Calculated properties

| compound | symmetry | system | theory | density of states N(E) averaged over approximately EF ± 0.4 eV [states/eV per atom] |
|---|---|---|---|---|
| HfPt4Se10 | P-3m1, trigonal | neutral platinum-site vacancy (site 1 of 2), cell size N_atoms = 45 | rev-vdW-DF2 | 0.237 |